First-principles data

When Ti2BiLaO6 (space group R32, #155) (under 7.5 GPa) is calculated with SCAN, the electronic density of states near the Fermi level (within about 0.2 eV) is 0.351 states/eV per atom.

We ran rigid-ion Morse (force field) on cassiterite (tin(IV) oxide) (+0.75% [001] uniaxial strain) and found that its wavenumber of the lowest-lying optical phonon at the Brillouin zone centre (negative if imaginary) is 171.7 cm⁻¹.

When CrCaLiF6 (space group P-31c, #163) (shear strain of +6.75% between the [1-100] and [0001] directions) is calculated with DFT-HSE06, the computed energy gap is 6.00 eV.

When TaScBa2O6 (space group P4/mmm, #123) is calculated with DFT-PBE, the bulk modulus B0 is 144 GPa.